Calculated properties

r2SCAN predicts that Ti4Ru2Fe4Ir2Zn3Ga (#42) (remark: doubtful) has a total magnetic moment per atom of 0.39 Bohr magnetons per atom.